vdW-DF-C09 predicts that W2S5O (I4/mmm) (remark: doubtful: the cell and its end members may not have kept one structure) has an energy of mixing ΔE_mix (reference states: WO3 and WS3, both in space group Pm-3m) of 38.79 meV/atom.